Q: What does r²SCAN give for TiO2 (space group Pnma)?
A: The calculated Eg is 3.6 eV.
When TiO2 (anatase, I41/amd) is measured, the band gap is 3.2 eV (bulk).

Task: estimate the PBE0@PBE result for the (010) surface of GaBAl2As2Sb2 (space group Cm) (10.0 Å film).
Answer: calculated Eg 1.9 eV

Q: What does PBEsol give for a (10-10) film of TaMoN2 (about 7 Å thick)?
A: The calculated Eg is 0.0 eV.

Q: What does GW (G0W0 from PBEsol) give for NaLiSeS (space group P3m1)?
A: The calculated Eg is 1.7 eV.